Relaxed structures from a DFT study of HfS2 (P-3m1); 1T polytype, in tension along [10-10]

They can include metastable forms, forms that only their symmetry keeps from distorting, and reference structures, such as a clean host or a free molecule. Many lattices were held, and may come from another functional.

The crystal (HfS2), relaxed in r2SCAN+rVV10 with its tensile strain held at 1% and its other strains free:
{"group": "C2/m", "cell": {"a": 6.346, "b": 3.621, "c": 5.862, "beta": 90.17}, "sites": [["Hf", "2a", 0, 0, 0], ["S", "4i", 0.1669, 0.5, 0.756]]}

The crystal (HfS2), relaxed in r2SCAN+rVV10 with its tensile strain held at 2.5% and its other strains free:
{"group": "C2/m", "cell": {"a": 6.441, "b": 3.613, "c": 5.844, "beta": 90.42}, "sites": [["Hf", "2a", 0, 0, 0], ["S", "4i", 0.1669, 0.5, 0.7571]]}

The crystal (HfS2), relaxed in r2SCAN+rVV10 with its tensile strain held at 5% and its other strains free:
{"group": "C2/m", "cell": {"a": 6.598, "b": 3.6, "c": 5.814, "beta": 90.96}, "sites": [["Hf", "2a", 0, 0, 0], ["S", "4i", 0.1664, 0.5, 0.7588]]}

The crystal (HfS2), relaxed in r2SCAN+rVV10 with its tensile strain held at 7.5% and its other strains free:
{"group": "C2/m", "cell": {"a": 6.755, "b": 3.592, "c": 5.778, "beta": 91.41}, "sites": [["Hf", "2a", 0, 0, 0], ["S", "4i", 0.1657, 0.5, 0.7606]]}

The crystal (HfS2), relaxed in r2SCAN+rVV10 with its tensile strain held at 10% and its other strains free:
{"group": "C2/m", "cell": {"a": 6.912, "b": 3.582, "c": 5.736, "beta": 91.64}, "sites": [["Hf", "2a", 0, 0, 0], ["S", "4i", 0.1654, 0.5, 0.762]]}

The crystal (HfS2), relaxed in r2SCAN+rVV10 with its tensile strain held at 12.5% and its other strains free:
{"group": "C2/m", "cell": {"a": 7.069, "b": 3.576, "c": 5.685, "beta": 91.63}, "sites": [["Hf", "2a", 0, 0, 0], ["S", "4i", 0.1654, 0.5, 0.7633]]}

The crystal (HfS2), relaxed in r2SCAN+rVV10 with its tensile strain held at 15% and its other strains free:
{"group": "C2/m", "cell": {"a": 7.226, "b": 3.568, "c": 5.631, "beta": 91.53}, "sites": [["Hf", "2a", 0, 0, 0], ["S", "4i", 0.1649, 0.5, 0.7643]]}

The crystal (HfS2), relaxed in r2SCAN+rVV10 with its tensile strain held at 17.5% and its other strains free:
{"group": "C2/m", "cell": {"a": 7.383, "b": 3.562, "c": 5.578, "beta": 91.43}, "sites": [["Hf", "2a", 0, 0, 0], ["S", "4i", 0.164, 0.5, 0.7652]]}

The crystal (HfS2), relaxed in r2SCAN+rVV10 with its tensile strain held at 20% and its other strains free:
{"group": "C2/m", "cell": {"a": 7.54, "b": 3.554, "c": 5.529, "beta": 91.49}, "sites": [["Hf", "2a", 0, 0, 0], ["S", "4i", 0.1621, 0.5, 0.7662]]}

The crystal (HfS2), relaxed in r2SCAN+rVV10 with its tensile strain held at 25% and its other strains free:
{"group": "C2/m", "cell": {"a": 7.854, "b": 3.541, "c": 5.432, "beta": 91.17}, "sites": [["Hf", "2a", 0, 0, 0], ["S", "4i", 0.1589, 0.5, 0.768]]}

The crystal (HfS2), relaxed in r2SCAN+rVV10 with its tensile strain held at 27.5% and its other strains free:
{"group": "C2/m", "cell": {"a": 8.012, "b": 3.534, "c": 5.382, "beta": 90.81}, "sites": [["Hf", "2a", 0, 0, 0], ["S", "4i", 0.1573, 0.5, 0.7684]]}

The crystal (HfS2), relaxed in r2SCAN+rVV10 with its tensile strain held at 22.5% and its other strains free:
{"group": "C2/m", "cell": {"a": 7.697, "b": 3.548, "c": 5.484, "beta": 91.37}, "sites": [["Hf", "2a", 0, 0, 0], ["S", "4i", 0.1607, 0.5, 0.7673]]}

The crystal (HfS2), relaxed in rev-vdW-DF2 with its tensile strain held at 1% and its other strains free:
{"group": "C2/m", "cell": {"a": 6.331, "b": 3.612, "c": 5.835, "beta": 90.17}, "sites": [["Hf", "2a", 0, 0, 0], ["S", "4i", 0.1669, 0.5, 0.7518]]}

The crystal (HfS2), relaxed in rev-vdW-DF2 with its tensile strain held at 2.5% and its other strains free:
{"group": "C2/m", "cell": {"a": 6.425, "b": 3.604, "c": 5.818, "beta": 90.43}, "sites": [["Hf", "2a", 0, 0, 0], ["S", "4i", 0.167, 0.5, 0.7529]]}

The crystal (HfS2), relaxed in rev-vdW-DF2 with its tensile strain held at 5% and its other strains free:
{"group": "C2/m", "cell": {"a": 6.581, "b": 3.592, "c": 5.791, "beta": 90.94}, "sites": [["Hf", "2a", 0, 0, 0], ["S", "4i", 0.1666, 0.5, 0.7549]]}

The crystal (HfS2), relaxed in rev-vdW-DF2 with its tensile strain held at 7.5% and its other strains free:
{"group": "C2/m", "cell": {"a": 6.738, "b": 3.583, "c": 5.76, "beta": 91.41}, "sites": [["Hf", "2a", 0, 0, 0], ["S", "4i", 0.1661, 0.5, 0.7568]]}

The crystal (HfS2), relaxed in rev-vdW-DF2 with its tensile strain held at 10% and its other strains free:
{"group": "C2/m", "cell": {"a": 6.895, "b": 3.576, "c": 5.72, "beta": 91.7}, "sites": [["Hf", "2a", 0, 0, 0], ["S", "4i", 0.1657, 0.5, 0.7585]]}

The crystal (HfS2), relaxed in rev-vdW-DF2 with its tensile strain held at 12.5% and its other strains free:
{"group": "C2/m", "cell": {"a": 7.052, "b": 3.569, "c": 5.672, "beta": 91.76}, "sites": [["Hf", "2a", 0, 0, 0], ["S", "4i", 0.1657, 0.5, 0.7599]]}

The crystal (HfS2), relaxed in rev-vdW-DF2 with its tensile strain held at 15% and its other strains free:
{"group": "C2/m", "cell": {"a": 7.208, "b": 3.563, "c": 5.615, "beta": 91.67}, "sites": [["Hf", "2a", 0, 0, 0], ["S", "4i", 0.1654, 0.5, 0.7609]]}

The crystal (HfS2), relaxed in rev-vdW-DF2 with its tensile strain held at 17.5% and its other strains free:
{"group": "C2/m", "cell": {"a": 7.365, "b": 3.557, "c": 5.557, "beta": 91.57}, "sites": [["Hf", "2a", 0, 0, 0], ["S", "4i", 0.1646, 0.5, 0.7616]]}

The crystal (HfS2), relaxed in rev-vdW-DF2 with its tensile strain held at 20% and its other strains free:
{"group": "C2/m", "cell": {"a": 7.522, "b": 3.551, "c": 5.502, "beta": 91.57}, "sites": [["Hf", "2a", 0, 0, 0], ["S", "4i", 0.1631, 0.5, 0.7626]]}

The crystal (HfS2), relaxed in rev-vdW-DF2 with its tensile strain held at 25% and its other strains free:
{"group": "C2/m", "cell": {"a": 7.835, "b": 3.54, "c": 5.405, "beta": 91.64}, "sites": [["Hf", "2a", 0, 0, 0], ["S", "4i", 0.1593, 0.5, 0.7649]]}

The crystal (HfS2), relaxed in rev-vdW-DF2 with its tensile strain held at 27.5% and its other strains free:
{"group": "C2/m", "cell": {"a": 7.992, "b": 3.535, "c": 5.352, "beta": 91.38}, "sites": [["Hf", "2a", 0, 0, 0], ["S", "4i", 0.1577, 0.5, 0.7658]]}

The crystal (HfS2), relaxed in rev-vdW-DF2 with its tensile strain held at 22.5% and its other strains free:
{"group": "C2/m", "cell": {"a": 7.678, "b": 3.546, "c": 5.461, "beta": 91.65}, "sites": [["Hf", "2a", 0, 0, 0], ["S", "4i", 0.1614, 0.5, 0.7641]]}

The crystal (HfS2), relaxed in optB88-vdW with its tensile strain held at 1% and its other strains free:
{"group": "C2/m", "cell": {"a": 6.368, "b": 3.633, "c": 5.876, "beta": 90.17}, "sites": [["Hf", "2a", 0, 0, 0], ["S", "4i", 0.1669, 0.5, 0.7541]]}

The crystal (HfS2), relaxed in optB88-vdW with its tensile strain held at 2.5% and its other strains free:
{"group": "C2/m", "cell": {"a": 6.463, "b": 3.625, "c": 5.856, "beta": 90.44}, "sites": [["Hf", "2a", 0, 0, 0], ["S", "4i", 0.1669, 0.5, 0.7551]]}

The crystal (HfS2), relaxed in optB88-vdW with its tensile strain held at 5% and its other strains free:
{"group": "C2/m", "cell": {"a": 6.62, "b": 3.613, "c": 5.825, "beta": 90.98}, "sites": [["Hf", "2a", 0, 0, 0], ["S", "4i", 0.1663, 0.5, 0.7569]]}

The crystal (HfS2), relaxed in optB88-vdW with its tensile strain held at 7.5% and its other strains free:
{"group": "C2/m", "cell": {"a": 6.778, "b": 3.603, "c": 5.791, "beta": 91.48}, "sites": [["Hf", "2a", 0, 0, 0], ["S", "4i", 0.1656, 0.5, 0.7586]]}

The crystal (HfS2), relaxed in optB88-vdW with its tensile strain held at 10% and its other strains free:
{"group": "C2/m", "cell": {"a": 6.936, "b": 3.594, "c": 5.748, "beta": 91.69}, "sites": [["Hf", "2a", 0, 0, 0], ["S", "4i", 0.1654, 0.5, 0.76]]}

The crystal (HfS2), relaxed in optB88-vdW with its tensile strain held at 12.5% and its other strains free:
{"group": "C2/m", "cell": {"a": 7.093, "b": 3.588, "c": 5.697, "beta": 91.74}, "sites": [["Hf", "2a", 0, 0, 0], ["S", "4i", 0.165, 0.5, 0.7612]]}

The crystal (HfS2), relaxed in optB88-vdW with its tensile strain held at 15% and its other strains free:
{"group": "C2/m", "cell": {"a": 7.251, "b": 3.581, "c": 5.651, "beta": 92.01}, "sites": [["Hf", "2a", 0, 0, 0], ["S", "4i", 0.1637, 0.5, 0.7626]]}

The crystal (HfS2), relaxed in optB88-vdW with its tensile strain held at 17.5% and its other strains free:
{"group": "C2/m", "cell": {"a": 7.409, "b": 3.575, "c": 5.593, "beta": 91.82}, "sites": [["Hf", "2a", 0, 0, 0], ["S", "4i", 0.1633, 0.5, 0.7635]]}

The crystal (HfS2), relaxed in optB88-vdW with its tensile strain held at 20% and its other strains free:
{"group": "C2/m", "cell": {"a": 7.566, "b": 3.568, "c": 5.541, "beta": 91.81}, "sites": [["Hf", "2a", 0, 0, 0], ["S", "4i", 0.1616, 0.5, 0.7645]]}

The crystal (HfS2), relaxed in optB88-vdW with its tensile strain held at 25% and its other strains free:
{"group": "C2/m", "cell": {"a": 7.881, "b": 3.556, "c": 5.44, "beta": 91.55}, "sites": [["Hf", "2a", 0, 0, 0], ["S", "4i", 0.1581, 0.5, 0.7661]]}

The crystal (HfS2), relaxed in optB88-vdW with its tensile strain held at 27.5% and its other strains free:
{"group": "C2/m", "cell": {"a": 8.039, "b": 3.549, "c": 5.386, "beta": 91.19}, "sites": [["Hf", "2a", 0, 0, 0], ["S", "4i", 0.157, 0.5, 0.7664]]}

The crystal (HfS2), relaxed in optB88-vdW with its tensile strain held at 22.5% and its other strains free:
{"group": "C2/m", "cell": {"a": 7.724, "b": 3.562, "c": 5.489, "beta": 91.61}, "sites": [["Hf", "2a", 0, 0, 0], ["S", "4i", 0.1604, 0.5, 0.7653]]}
